{"compound": "trigonal In4SSe3", "space_group": "P3m1, no. 156", "system": "ε_biax = +2.4% in the (0001) plane", "method": "PBE+D3(BJ)", "average volume per atom [A^3/atom]": 29.3}
{"compound": "tetragonal HfNbO8Zr2", "space_group": "P-42m, no. 111", "system": "7.5 GPa", "method": "DFT-PBE", "remark": "doubtful", "density of states within about 0.4 eV of the Fermi energy [states/eV per atom]": 0.345}
{"compound": "monoclinic Al3Ga3In2N8", "space_group": "Pm, no. 6", "method": "DFT (LDA)", "directional harmonic mean hole mass ⟨1/mh*⟩⁻¹ [m_e]": 0.606}
{"compound": "BaCaNb2O6", "space_group": "P4/mmm", "method": "SevenNet-0 (machine-learned potential)", "lowest q = 0 optical phonon frequency ν_opt (minus sign if imaginary) [cm⁻¹]": -82.68}